Simulation summary

Ag3Al4Ca2Mg in P-4m2, #115 / DFT (r2SCAN) / Fermi-level density of states: 0.48 per eV per atom
MgPd12Pt3 in P4/mmm, #123 / DFT (r2SCAN) / Fermi-level density of states: 1.43 per eV per atom
GaInLaSn in Pmmm, #47 / DFT (r2SCAN) / Fermi-level density of states: 0.45 per eV per atom
Ti4PdN2 in Cmcm / DFT (r2SCAN) / Fermi-level density of states: 0.58 per eV per atom